First-principles data

- cubic BeTa4Se4S4 (F-43m): r2SCAN+rVV10 total magnetic moment per atom 0.00 μB per atom
- Na4Fe3NiAs4 (P-42m): DFT-r2SCAN total magnetic moment per atom 0.00 μB per atom
- monoclinic HgGaAlSiAs4 (Pc): r2SCAN+rVV10 total magnetic moment per atom 0.00 μB per atom
- tetragonal Sr4RuSi (P4/nmm): DFT-PBEsol (remark: the magnetic order is undecided) total magnetic moment per atom 0.06 μB per atom
- cubic CuSc2Te4 (Fd-3m): DFT-r2SCAN total magnetic moment per atom 0.00 μB per atom
- cubic IrBe (Pm-3m): DFT-r2SCAN total magnetic moment per atom 0.00 μB per atom
- monoclinic CuCdPtO4 (P2/m): r2SCAN+rVV10 total magnetic moment per atom 0.00 μB per atom
- orthorhombic Cs2MgZn2Te4 (Ibam): DFT-r2SCAN total magnetic moment per atom 0.00 μB per atom